hexagonal close-packed Ru, migration of the Ge<sub>Ru</sub>–V<sub>Ru</sub> pair, path: the lowest for long-range travel / RPBE / migration barrier 1.90 eV
P42/nmc tetragonal ZrO<sub>2</sub> containing 6.25% cerium on the metal sites, epitaxial constraint: polar phase (111), biaxial strain 0%, orientation of lowest energy for this phase, 1 SQS, Zr<sub>30</sub>Ce<sub>2</sub>O<sub>64</sub> / GGA-PBEsol (remark: the same calculation in r2SCAN+rVV10 missed its lab check) / energy relative to the polar Pca21 film 15.7 meV per formula unit
zinc-blende InP, C on the In site, defect charge +1, carrier-phonon scattering not included / HSE06 (partly with r2SCAN force constants) + T-matrix and Boltzmann transport (remark: the same calculation in r2SCAN missed its lab check on dopants that give free carriers; the defect's scattering is probably a little low) / threshold defect concentration (lowering the lattice thermal conductivity at 300 K by 10%) 3.5e+18 cm⁻³ / threshold defect concentration (lowering the lattice thermal conductivity at 300 K by 50%) 4.9e+19 cm⁻³
clean α-Al<sub>2</sub>O<sub>3</sub>(0001), surface O atom (bonded to H and 3 Al; donating an H bond to O; 0.1 Å below the adsorbate-free surface's top heavy atom) beside reacted acetylacetone (enol) (split into C5H7O2 (on Al) and H (on O)), surface coverage 0.73 nm⁻² / r2SCAN+rVV10 (remark: other products may be lower) / bond length O-H 0.98 Å / shortest bond length O-Al 1.83 Å / longest bond length O-Al 2.01 Å / hydrogen-bond length from H to its acceptor (donated to O) 2.04 Å
MoSi<sub>2</sub>, (310) face, C11b structure, unreconstructed, vicinal to (110) / RPBE on rescaled PBEsol geometries (remark: not checked against measurements) / work function 4.42 eV
gas-phase reaction Se(OMe)2 → SeH(OMe) + HCHO / CCSD(T)//PBE0-D3(BJ) (remark: not checked against measurements) / activation enthalpy at 298 K (one step) 193.5 kJ/mol
α-cristobalite SiO<sub>2</sub>(101) with a single-silanol density of 4.9 nm⁻², reaction O-H* + AlHMe2 → O-AlMe2* + H2 (first ligand exchange), cell area 1.63 nm² / HSE06-D3(BJ)//r2SCAN+rVV10 with a CCSD(T) cluster correction (remark: r2SCAN+rVV10 missed its lab check on barriers) / activation barrier (from the adsorbed state) 0.76 eV / transition-state energy (relative to the separated reactants) -0.58 eV / reverse barrier (from the adsorbed products) 1.69 eV
pristine p(2×2)-reconstructed Si(100) with buckled dimers, S atom (bonded to H and C, and to Si of the surface) of intact adsorbed BuSH, surface coverage 0.85 nm⁻² / r2SCAN ΔSCF on r2SCAN+rVV10 geometries (remark: its lab check passed, but had no case like this) / core-level S 2p3/2 binding energy (from the vacuum level of the adsorbate-free surface, calibrated to one measured line) 169.39 eV